Q: What does r2SCAN+rVV10 give for Ru(acac)3 adsorbed on hydroxylated monoclinic ZrO2(-111), with 4.5 bridging OH per nm² (coverage 0.56 per nm², intact) (remark: partly dissociated, with a bond stretched by over 18%; a bond of the surface opens)?
A: The minimum O-Zr distance between adsorbate O and surface Zr is 2.33 angstrom, the minimum Ru-O distance between adsorbate Ru and surface O is 2.06 angstrom, the O-H(surf)···O hydrogen bond length (shortest, H···O) is 1.96 angstrom, the largest change in Ru-O bond length on adsorption is 2.087 angstrom and the largest change in C-O bond length on adsorption is 0.012 angstrom.